First-principles data

compound	symmetry	system	theory	hydrolysis reaction energy ΔE for H₂Te generation [eV per H₂O]
GeSbTe₃	R3̄	anion: Te	r2SCAN+rVV10	0.69